{"compound": "hydroxylated monoclinic HfO₂(001) surface carrying 7.6 bridging OH per nm²", "system": "ordered monolayer of the silanetriol C4H12O3Si (O-H* + R-Si(OH)3 → O-Si(OH)2R* + H2O, R = butyl), grafting density 3.79 molecules/nm², 1 per simulation cell", "method": "rev-vdW-DF2", "remark": "the silanes aren't cross-linked", "number of tail bonds in the gauche conformation [per cell]": 0, "average number of bonds to the surface [per molecule]": 2, "adsorbate silicon to surface oxygen bond length [Å]": 1.65, "adsorbate oxygen to surface hafnium bond length [Å]": 2.40}
{"compound": "OH-saturated 4H-SiC(0001), each outermost Si carrying one OH", "system": "ordered monolayer of the silanetriol C11H24O3Si (O-H* + R-Si(OH)3 → O-Si(OH)2R* + H2O, R = undec-10-enyl), grafting density 4.07 molecules/nm², 1 per simulation cell", "method": "rev-vdW-DF2", "remark": "this kind of calculation missed its lab check; on the hexagonally stacked one of this polytype's two terraces; such changes were mostly too negative; the silanes aren't cross-linked; the uncoated slab has two close forms, which differ in work function", "coating-induced vacuum level shift without band bending [eV]": 1.23}
{"compound": "reaction H2* → 2 H* on Ni-terminated δ-Ni2Si(100) (axes b < a < c) precovered with 5.7 SiCl per nm²", "system": "surface cell area 1.05 nm²", "method": "rev-vdW-DF2", "breaking H–H bond length in the transition state [Å]": 1.27, "TS imaginary mode frequency with a frozen slab (absolute value) [1/cm]": 867, "net Bader charge of the adsorbate at the transition state [e]": -0.12, "change in forward activation energy on including zero-point energy [eV]": -0.10}
{"compound": "bare GaAs(110) + 1.5 Cl/nm²", "system": "recoil ejection of GaCl from the surface, GaCl recoiling as a unit along the outward normal, bound to the surface by 3 Ga–As bonds, its Ga initially 1.79 Å below the uppermost atom, 1.35 nm² supercell at 0 K", "method": "r²SCAN", "mean length of its Ga–As bonds with the surface prior to the kick [Å]": 2.48, "initial Ga-Cl bond length within the group [Å]": 2.18, "total Bader charge of the group before recoil [e]": 0.32, "QTAIM charge of the kicked Ga atom prior to the kick [e]": 0.93, "average Bader charge on the bonded As neighbours prior to recoil [e]": -0.45}
{"compound": "C_i near the interface of nitrided SiO₂ with polar-face 4H-SiC", "system": "0.4 Å into the 4H-SiC from interface 1, the Si face, (0001), of 4H-SiC against nitrided SiO2, bonded to 4 Si at charge +2, bonded to 4 Si at charge -2", "method": "HSE06", "remark": "one site in one model; the defect moves or rebonds away from this site; a charge may be bound only by the small cell; its depth differs with its charge", "net spin polarization N↑ − N↓ in charge state +2 [μB]": 0.00, "nearest-neighbor distance of the C atom, to Si, charge state +2 [Å]": 1.848, "intrinsic atomic orbital (IAO) partial charge of C in charge state +2 [e]": -1.04}
{"compound": "amorphous Ga-Zn oxide (Ga:Zn = 1:1)", "system": "Ga atom (bonded to 4 O; 3.84 Å from the defect) at an O vacancy holding one H (charge -1; as H on metal; the missing O was bonded to 1 Ga and 2 Zn; nearest metals Zn at 1.5 Å, Zn at 2.1 Å, Ga at 2.7 Å, Ga at 2.9 Å and Ga at 3.4 Å)", "method": "r²SCAN", "remark": "not checked against measurements; a learned potential made the glass; metals trap two of the electrons; without the cell's charged background, about 0.2 eV higher per unit of positive charge; with the core hole its sign may differ", "initial-state Ga 1s binding energy relative to the average for gallium in the defect-free film [eV]": -0.30, "initial-state Ga 1s core-level binding energy shift relative to the same atom in the defect-free structure [eV]": -0.04}
{"compound": "bare Ag(111)", "system": "ordered monolayer of the carboxylic acid C12H24O3 (R-COOH → RCOO* + ½ H2, R = 11-hydroxyundecyl), 5.56 molecules per nm², 2 per cell", "method": "rev-vdW-DF2", "remark": "this kind of calculation missed its lab check; such changes were mostly too negative", "work function difference (coated minus uncoated) [eV]": 0.38}
{"compound": "Tm-doped tetragonal (P42/nmc) HfO₂ with Tm on 6.25% of cation sites and compensating vacancies on 1.56% of O sites", "system": "relaxed lattice parameters and positions (zero stress), one Hf₃₀Tm₂O₆₃ SQS, no configurational averaging", "method": "r2SCAN+rVV10", "remark": "not checked against measurements", "Hill-averaged bulk modulus [GPa]": 205, "Hill-averaged shear modulus [GPa]": 66}